Calculations on Mn3W2Si (space group P6_3/mmc) with r2SCAN, by a search for non-collinear orders yield a net magnetic moment (non-collinear calculation) of 0.00 μB per formula unit. Calculations on Cu3Gd3Sb4 (space group I-43d) with r2SCAN, by a search for non-collinear orders yield a net magnetic moment (non-collinear calculation) of 0.00 μB per formula unit.